Simulation summary

1. non-crystalline In–Ga–Zn oxide with [In]:[Ga]:[Zn] = 10:1:1, In atom (bonded to 5 O at 2.02 to 2.23 Å), pristine, quenched model 1: r²SCAN with semicore states (remark: such values missed their lab check, which had only other elements; a learned potential made the glass) ¹¹⁵In NQCC (C_Q) 202 MHz
2. glassy InGaZnO₄, In atom (bonded to 5 O; to 6 O without the defect; 2.47 Å from the defect) at an O vacancy (charge 0; the missing O was bonded to 3 In and 1 Zn; nearest metals Zn at 1.6 Å, In at 1.6 Å, In at 2.3 Å, In at 2.5 Å and Ga at 3.6 Å): LAK on r²SCAN geometries (remark: such values missed their lab check, which had only other elements; a learned potential made the glass) ¹¹⁵In NQCC (C_Q) -177 MHz
3. glassy In₂O₃, In atom (bonded to 5 O; 3.91 Å from the defect) at interstitial H (charge -1; as a hydroxyl; nearest metals In at 2.6 Å, In at 2.6 Å, In at 2.8 Å, In at 2.9 Å and In at 3.0 Å): LAK on r²SCAN geometries (remark: such values missed their lab check, which had only other elements; a learned potential made the glass; it may ionize in a larger cell; metals trap two of the electrons, and in HSE06 such forms are almost never as stable as charge +1; includes a lasting rearrangement of the glass) ¹¹⁵In NQCC (C_Q) -214 MHz
4. non-crystalline In–Ga–Zn oxide with [In]:[Ga]:[Zn] = 2:1:1, In atom (bonded to 6 O at 2.05 to 2.56 Å), pristine, quenched model 2: LAK on r²SCAN geometries (remark: such values missed their lab check, which had only other elements; a learned potential made the glass) ¹¹⁵In NQCC (C_Q) 272 MHz
5. non-crystalline In–Ga–Zn oxide with [In]:[Ga]:[Zn] = 4:1:1, In atom (bonded to 6 O; 2.62 Å from the defect) at interstitial H (charge -1; as a hydroxyl; nearest metals Zn at 2.3 Å, In at 2.5 Å, In at 2.6 Å, In at 2.6 Å and In at 2.8 Å): LAK on r²SCAN geometries (remark: such values missed their lab check, which had only other elements; a learned potential made the glass; it may ionize in a larger cell; metals trap two of the electrons, and in HSE06 such forms are almost never as stable as charge +1; the sign means little, as η is near 1) ¹¹⁵In NQCC (C_Q) -118 MHz
6. non-crystalline In–Ga–Zn oxide with [In]:[Ga]:[Zn] = 1:1:4, In atom (bonded to 5 O; 3.99 Å from the defect) at interstitial H (charge -1; as H on metal; nearest metals Zn at 1.7 Å, Zn at 1.8 Å, Zn at 2.4 Å, Zn at 2.6 Å and Zn at 2.6 Å): LAK on r²SCAN geometries (remark: such values missed their lab check, which had only other elements; a learned potential made the glass; usually not the lowest form at this charge) ¹¹⁵In NQCC (C_Q) -198 MHz
7. non-crystalline In–Ga–Zn oxide with [In]:[Ga]:[Zn] = 2:3:1, In atom (bonded to 5 O; 2.93 Å from the defect) at interstitial H (charge +1; as a hydroxyl; nearest metals In at 2.7 Å, In at 2.8 Å, In at 2.9 Å, In at 2.9 Å and In at 3.0 Å): r²SCAN (remark: such values missed their lab check, which had only other elements; a learned potential made the glass; the sign means little, as η is near 1) ¹¹⁵In NQCC (C_Q) -68 MHz, η (EFG) 0.91
8. a-InGaO (In:Ga = 3:1), In atom (bonded to 5 O at 2.15 to 2.30 Å), pristine, quenched model 3: LAK on r²SCAN geometries (remark: such values missed their lab check, which had only other elements; a learned potential made the glass) ¹¹⁵In NQCC (C_Q) 243 MHz
9. a-InZnO (In:Zn = 5:1), In atom (bonded to 6 O; 2.97 Å from the defect) at an O vacancy holding one H (charge +1; as H on metal; the missing O was bonded to 3 In; nearest metals In at 2.1 Å, In at 2.3 Å, In at 2.5 Å, In at 3.1 Å and In at 3.2 Å): r²SCAN (remark: such values missed their lab check, which had only other elements; a learned potential made the glass) ¹¹⁵In NQCC (C_Q) 200 MHz, η (EFG) 0.68
10. non-crystalline In–Ga–Zn oxide with [In]:[Ga]:[Zn] = 1:3:2, In atom (bonded to 6 O at 2.08 to 2.25 Å), pristine, quenched model 7: LAK on r²SCAN geometries (remark: such values missed their lab check, which had only other elements; a learned potential made the glass) ¹¹⁵In NQCC (C_Q) 188 MHz
11. non-crystalline In–Ga–Zn oxide with [In]:[Ga]:[Zn] = 1:1:2, In atom (bonded to 5 O; 2.95 Å from the defect) at interstitial H (charge -1; as H on metal; nearest metals Ga at 1.6 Å, Zn at 1.9 Å, Zn at 2.3 Å, In at 3.0 Å and Zn at 3.2 Å): HSE06 on r²SCAN geometries (remark: such values missed their lab check, which had only other elements; a learned potential made the glass; usually not the lowest form at this charge; includes a lasting rearrangement of the glass) ¹¹⁵In NQCC (C_Q) -137 MHz
12. a-InGaO (In:Ga = 1:2), In atom (with a share of the trapped electrons; neighbours O at 2.14, 2.24, 2.37, 2.41 and 2.47 Å; nearest metal In at 2.72 Å; 2.52 Å from the defect) at an O vacancy holding one H (charge -1; as H on metal; the missing O was bonded to 2 In and 2 Ga; nearest metals Ga at 1.9 Å, Ga at 2.4 Å, In at 2.5 Å, In at 2.6 Å and In at 2.7 Å): LAK on r²SCAN geometries (remark: such values missed their lab check, which had only other elements; a learned potential made the glass; metals trap two of the electrons, and in HSE06 such forms are almost never as stable as charge +1) ¹¹⁵In NQCC (C_Q) -315 MHz, η (EFG) 0.67
13. a-InZnO (In:Zn = 2:1), In atom (bonded to 6 O; 3.84 Å from the defect) at interstitial H (charge +1; as a hydroxyl; nearest metals Zn at 2.3 Å, In at 2.6 Å, In at 2.6 Å, Zn at 2.6 Å and In at 2.9 Å): r²SCAN (remark: such values missed their lab check, which had only other elements; a learned potential made the glass) ¹¹⁵In NQCC (C_Q) 127 MHz, η (EFG) 0.75
14. amorphous In-Zn oxide (In:Zn = 1:1), In atom (bonded to 4 O at 2.07 to 2.11 Å), defect-free, quenched sample 2: LAK on r²SCAN geometries (remark: such values missed their lab check, which had only other elements; a learned potential made the glass) ¹¹⁵In NQCC (C_Q) 230 MHz
15. non-crystalline In–Ga–Zn oxide with [In]:[Ga]:[Zn] = 4:2:3, In atom (bonded to 6 O at 2.13 to 2.30 Å), pristine, quenched model 4: r²SCAN with semicore states (remark: such values missed their lab check, which had only other elements; a learned potential made the glass) ¹¹⁵In NQCC (C_Q) -209 MHz
16. non-crystalline In–Ga–Zn oxide with [In]:[Ga]:[Zn] = 1:3:6, In atom (neighbours O at 2.10, 2.12, 2.16, 2.19 and 2.35 Å; nearest metal Ga at 2.87 Å; 3.74 Å from the defect) at an O vacancy (charge +2; the missing O was bonded to 2 Ga and 1 Zn; nearest metals Ga at 1.8 Å, Zn at 2.0 Å, Ga at 2.7 Å, Zn at 3.0 Å and Zn at 3.5 Å): r²SCAN (remark: such values missed their lab check, which had only other elements; a learned potential made the glass; includes a lasting rearrangement of the glass) ¹¹⁵In NQCC (C_Q) -125 MHz, η (EFG) 0.67
17. amorphous In-Zn oxide (In:Zn = 1:3), In atom (neighbours O at 2.09, 2.13, 2.19, 2.20 and 2.28 Å; H at 2.00 Å; nearest metal Zn at 2.82 Å; 2.0 Å from the defect) at interstitial H (charge -1; as H on metal; nearest metals In at 2.0 Å, In at 2.1 Å, Zn at 2.4 Å, Zn at 2.6 Å and Zn at 2.7 Å): LAK on r²SCAN geometries (remark: such values missed their lab check, which had only other elements; a learned potential made the glass; usually not the lowest form at this charge) ¹¹⁵In NQCC (C_Q) 123 MHz, η (EFG) 0.62
18. non-crystalline In–Ga–Zn oxide with [In]:[Ga]:[Zn] = 3:2:1, In atom (bonded to 6 O; to 5 O without the defect; 2.81 Å from the defect) at an O vacancy (charge +2; the missing O was bonded to 3 In and 1 Ga; nearest metals Ga at 2.1 Å, In at 2.3 Å, In at 2.4 Å, In at 2.8 Å and Zn at 2.9 Å): HSE06 on r²SCAN geometries (remark: such values missed their lab check, which had only other elements; a learned potential made the glass; includes a lasting rearrangement of the glass) ¹¹⁵In NQCC (C_Q) 171 MHz
19. non-crystalline In–Ga–Zn oxide with [In]:[Ga]:[Zn] = 5:1:6, In atom (bonded to 6 O; to 5 O without the defect; 2.67 Å from the defect) at interstitial H (charge +1; as a hydroxyl; nearest metals In at 2.5 Å, In at 2.7 Å, In at 2.7 Å, Zn at 2.8 Å and Zn at 3.0 Å): HSE06 on r²SCAN geometries (remark: such values missed their lab check, which had only other elements; a learned potential made the glass; the sign means little, as η is near 1) ¹¹⁵In NQCC (C_Q) -170 MHz
20. non-crystalline In–Ga–Zn oxide with [In]:[Ga]:[Zn] = 3:1:1, In atom (bonded to 5 O; 3.55 Å from the defect) at interstitial H (charge -1; as H on metal; nearest metals Ga at 1.6 Å, Ga at 2.1 Å, Ga at 3.1 Å, In at 3.2 Å and In at 3.2 Å): r²SCAN (remark: such values missed their lab check, which had only other elements; a learned potential made the glass; usually not the lowest form at this charge) ¹¹⁵In NQCC (C_Q) -194 MHz, η (EFG) 0.86
21. non-crystalline In–Ga–Zn oxide with [In]:[Ga]:[Zn] = 2:1:2, In atom (bonded to 5 O at 2.09 to 2.20 Å), pristine, quenched model 3: LAK on r²SCAN geometries (remark: such values missed their lab check, which had only other elements; a learned potential made the glass) ¹¹⁵In NQCC (C_Q) 121 MHz
22. non-crystalline In–Ga–Zn oxide with [In]:[Ga]:[Zn] = 2:2:1, In atom (bonded to 5 O; 3.07 Å from the defect) at interstitial H (charge -1; as H on metal; nearest metals Ga at 1.8 Å, In at 1.9 Å, Ga at 2.8 Å, In at 3.1 Å and In at 3.3 Å): HSE06 on r²SCAN geometries (remark: such values missed their lab check, which had only other elements; a learned potential made the glass; usually not the lowest form at this charge) ¹¹⁵In NQCC (C_Q) -211 MHz
23. a-InGaO (In:Ga = 2:1), In atom (bonded to 5 O; to 6 O without the defect; 3.40 Å from the defect) at an O vacancy holding one H (charge -1; as H on metal; the missing O was bonded to 2 In and 1 Ga; nearest metals In at 1.4 Å, In at 1.9 Å, Ga at 2.2 Å, In at 3.4 Å and In at 3.4 Å): HSE06 on r²SCAN geometries (remark: such values missed their lab check, which had only other elements; a learned potential made the glass; metals trap two of the electrons, and in HSE06 such forms are almost never as stable as charge +1) ¹¹⁵In NQCC (C_Q) -273 MHz
24. a-InGaO (In:Ga = 1:1), In atom (bonded to 6 O at 2.05 to 2.54 Å), pristine, quenched model 1: r²SCAN (remark: such values missed their lab check, which had only other elements; a learned potential made the glass) ¹¹⁵In NQCC (C_Q) 291 MHz, η (EFG) 0.39
25. non-crystalline In–Ga–Zn oxide with [In]:[Ga]:[Zn] = 5:1:3, In atom (bonded to 6 O; 2.58 Å from the defect) at an O vacancy (charge 0; the missing O was bonded to 4 In; nearest metals In at 1.7 Å, In at 1.9 Å, In at 2.1 Å, In at 2.6 Å and Zn at 3.2 Å): LAK on r²SCAN geometries (remark: such values missed their lab check, which had only other elements; a learned potential made the glass; it may ionize in a larger cell) ¹¹⁵In NQCC (C_Q) 160 MHz
26. amorphous In-Zn oxide (In:Zn = 1:2), In atom (bonded to 5 O and 1 H; to 6 O without the defect; 2.16 Å from the defect) at an O vacancy holding one H (charge -1; as H on metal; the missing O was bonded to 4 In; nearest metals In at 1.9 Å, In at 2.2 Å, In at 2.3 Å, In at 2.7 Å and Zn at 2.9 Å): r²SCAN (remark: such values missed their lab check, which had only other elements; a learned potential made the glass; it may ionize in a larger cell; metals trap two of the electrons, and in HSE06 such forms are almost never as stable as charge +1) ¹¹⁵In NQCC (C_Q) 217 MHz, η (EFG) 0.60
27. non-crystalline In–Ga–Zn oxide with [In]:[Ga]:[Zn] = 3:1:2, In atom (bonded to 6 O at 2.10 to 2.31 Å), pristine, quenched model 5: LAK on r²SCAN geometries (remark: such values missed their lab check, which had only other elements; a learned potential made the glass) ¹¹⁵In NQCC (C_Q) 208 MHz